DFT results

- ordered Zr1.5Ti1.5C2 (C2, no. 5), on the lattice of Zr3Mo3C4: optPBE-vdW calculated electronic band gap 0.00 eV
- HfGeS (P4/nmm, no. 129): rev-vdW-DF2 calculated electronic band gap 0.00 eV
- Cd2Zn3S3Se2 (Imm2), +3% biaxial strain in the (010) plane: GGA-PBEsol calculated electronic band gap 0.85 eV
- ordered Hf0.5Zr0.5Pb2 (P-1, no. 2): PET-OMAD-S (machine-learned potential) average volume per atom 24.7 Å3/atom
- RbBiSeTe (R3m), on the lattice of RbBiSTe: GGA-PBEsol lowest optical-branch frequency at the BZ center (negative for an imaginary mode) 62.03 cm-1, ε∞ (isotropic average) 10.63, mean long-wavelength refractive index 3.260
- VCu3S4 (P-43m, no. 215): r2SCAN meta-GGA electronic density of states near the Fermi level (within about 0.2 eV) 0.161 states/eV per atom
- Ag2AlTi (Cmcm, no. 63): GGA-PBEsol electronic density of states near the Fermi level (within about 0.4 eV) 0.731 states/eV per atom, maximum zone-centre phonon frequency ω_max of the modelled cell 284.3 cm-1
- GaCoFeTi (F-43m, no. 216): SevenNet-0 (machine-learned potential) lowest optical-branch frequency at the BZ center (negative for an imaginary mode) 120.8 cm-1